{"formula": "bare Mo(110) versus amorphous HfO2 with 6.7 OH per nm²", "case": "initial uptake of tetrakis(dimethylamido)hafnium after the inhibitor acetylacetone (enol) (100 Pa; a full layer wherever it stays), precursor at 10 Pa", "xc": "transition-state theory on optB88-vdW//r²SCAN+rVV10 (no better than guessing on published processes)", "remark": "r2SCAN+rVV10 missed its lab check on sticking probabilities; first steps on ideal surfaces, not a film's selectivity; one patch of a glass that a learned potential made; the limits are for a further step that takes 1 s or no time; this approach missed its lab check on selectivity; uptake on HfO2 may be too low; uptake on Mo(110) may be too high", "lower limit of log10 of the uptake rate on Mo(110) over that on HfO2 (150 °C)": -13.1, "lower limit of log10 of the uptake rate on Mo(110) over that on HfO2 (250 °C)": -10.5, "lower limit of log10 of the uptake rate on Mo(110) over that on HfO2 (350 °C)": -8.8, "upper limit of log10 of the uptake rate on Mo(110) over that on HfO2 (150 °C)": -7.0, "upper limit of log10 of the uptake rate on Mo(110) over that on HfO2 (250 °C)": -2.8, "upper limit of log10 of the uptake rate on Mo(110) over that on HfO2 (350 °C)": -1.6}